Computed values

Calculations on bromine at the oxygen position (Br$_{O}$) in monoclinic hafnia (3-fold Hf-coordinated O site, mean distance 2.08 Å, total magnetic moment 0 μB for q = +1 and 1 μB for q = 0) with HISS + one-dimensional multiphonon theory with HSE06 coupling (remark: from an extrapolated curve; near or past the s-wave limit, so it only shows fast capture; such values missed their lab check badly, and real capture can be far faster) yield a direct multiphonon capture cross-section at 300 K (electron capture at charge +1) of 8.5e-13 cm².